Calculated properties

crystal & symmetry & system & functional & remark & result \\
\hline
Sn₂PbSi₂Ge₅ & C2 & - & PBE+D3(BJ) & - & density of states N(E) averaged over approximately EF ± 0.4 eV 0.051 states/eV per atom \\
Sb₄S₃Te₃ & Cm & - & MACE-MPA-0+D3(BJ) (machine-learned potential) & without LO-TO splitting & ω_max(Γ) 238 1/cm \\
MgMnGe & P4/nmm & (001) slab, 19.3 Å thick layer & SevenNet-0 (machine-learned potential) & - & surface energy γ 0.30 J m⁻² \\
rock-salt ZrC & Fm-3m & W substituting for Zr, 1 in 16 & r2SCAN & - & substitution energy 1.94 eV \\
SnGeCSi₉ & Cm & Co substitutional on Si (site 6 of 9), x_Co = 11.1% & PBEsol & - & density of states N(E) averaged over approximately EF ± 0.4 eV 0.333 states/eV per atom \\
PtPd₂ & I4/mmm & - & WC & - & density of states N(E) averaged over approximately EF ± 0.2 eV 2.110 states/eV per atom \\
SnGeSi₂O₈ & Cmm2 & neutral O self-interstitial, 24 atoms per supercell, pure elements as reference & MACE-MPA-0+D3(BJ) (machine-learned potential) & - & defect formation enthalpy ΔHf 3.03 eV \\
MgCdSe₂ & P6₃mc & (101̄0) slab, 3.7 Å thick layer & RPBE & - & IP 5.74 eV \\